DFT results

r2SCAN meta-GGA predicts that C₃NbTa₂ (Immm) has a D(E) averaged from about 0.2 eV below to about 0.2 eV above EF of 0.304 states/eV per atom.